bare (110)-oriented tantalum surface, surface Ta atom (bonded to 10 Ta, and to O of the adsorbate; 0.2 Å above the adsorbate-free surface's top heavy atom; one of 2 alike) beside intact adsorbed acetylacetone (enol), at a coverage of 0.81/nm²; PBEsol ΔSCF on r²SCAN+rVV10 geometries (remark: its lab check passed, but had no case like this); core-level Ta 4f7/2 binding energy (from the Fermi level, calibrated to one measured line) 22.24 eV; core-level Ta 4f7/2 binding-energy shift (relative to the substrate's own line) 0.68 eV
fluorinated monoclinic HfO2(-111), with 18.3 F per nm², Ta atom (bonded to 5 N) of intact adsorbed Ta(NMe2)5, coverage 0.76 per nm²; r²SCAN ΔSCF on r²SCAN+rVV10 geometries (remark: its lab check passed, but had no case like this; the surface is metastable, as it has a lower form; its calibration, in a metal, may not carry over; a bond of the surface opens; less sure for a transition metal in a compound); core-level Ta 4f7/2 binding energy (from the vacuum level of the adsorbate-free surface, calibrated to one measured line) 32.86 eV
bare θ-TaN(0001), ending in Ta, surface Ta atom (bonded to 3 N, and to Cl and Hf of the adsorbate; level with the adsorbate-free surface's top heavy atom; one of 2 alike) beside reacted HfCl4 (split into Cl2Hf (on Ta) and 2 × Cl (on Ta)), at a coverage of 1.12/nm²; RPBE ΔSCF on r²SCAN+rVV10 geometries (remark: its lab check passed, but had no case like this; the surface is metastable, as it has a lower form; its calibration, in a metal, may not carry over; other products may be lower); core-level Ta 4f7/2 binding energy (from the Fermi level, calibrated to one measured line) 22.41 eV
(101) face of alpha-cristobalite SiO₂ carrying 4.9 hydroxyls per square nanometre as single silanols, Ta atom (bonded to 5 O, and to O of the surface) of intact adsorbed Ta(OMe)5, at a coverage of 0.61/nm²; PBEsol ΔSCF on r²SCAN+rVV10 geometries (remark: its lab check passed, but had no case like this; its calibration, in a metal, may not carry over; less sure for a transition metal in a compound); core-level Ta 4f7/2 binding energy (from the vacuum level of the adsorbate-free surface, calibrated to one measured line) 30.77 eV